DFT results

crystal  space group  case  functional  remark  result  observed
HfAl2F8  C2/m  -1% biaxial strain in the (010) plane  HSE  -  calculated smallest direct gap 4.041 eV; hole mass (harmonic mean over directions) 2.045 m_e; energy relative to the unstrained cell 1.971 meV/atom; mean in-plane stress, positive in tension -1.862 GPa  -
S<sub>4</sub>SiZr  I4<sub>1</sub>/amd, No. 141  -  GW (G0W0@PBE)  doubtful: the result may have an error that comes from the set-up or the analysis  calculated smallest direct gap 2.260 eV  -
stannous oxide  Pmn2<sub>1</sub>, No. 31  -  HSE06+D3(BJ)  -  calculated smallest direct gap 2.561 eV  SnO (P4/nmm): smallest direct gap = 2.27 eV
ClHMg  P6<sub>3</sub>/mmc, No. 194  +2.25% biaxial strain in the (11-20) plane  r²SCAN  -  calculated smallest direct gap 3.574 eV  -
AlGa<sub>3</sub>SSe<sub>3</sub>  P3m1, No. 156  at 4.5 GPa  LDA (VWN)  -  calculated smallest direct gap 1.179 eV  -
AlB<sub>5</sub>N<sub>4</sub>P<sub>2</sub>  R3, No. 146  -  HSE  -  calculated smallest direct gap 3.567 eV; hole mass (harmonic mean over directions) 0.774 m_e  -
Sc2PbZrO6  R3  -  WC  -  calculated smallest direct gap 3.165 eV  -
MgMo<sub>2</sub>O<sub>8</sub>Zn  P2, No. 3  +1.5% shear strain between [010] and [001]  mBJ  -  calculated smallest direct gap 3.099 eV  -
CaIn2SnO6  R-3  -  HSE  -  calculated smallest direct gap 3.894 eV  -
Ge<sub>3</sub>N<sub>8</sub>Si<sub>3</sub>  P-6, No. 174  -  r2SCAN0  -  calculated smallest direct gap 5.887 eV  -
HfS<sub>4</sub>Se<sub>6</sub>Sn<sub>4</sub>  P3m1, No. 156  -  DD-RSH-CAM  -  calculated smallest direct gap 1.745 eV; median energy of the optical transitions 5.593 eV  -
Cl<sub>5</sub>La<sub>3</sub>O<sub>4</sub>Ti  Pnma, No. 62  -2% biaxial strain in the (100) plane  DD-r2SCANH+SOC  -  calculated smallest direct gap 5.955 eV  -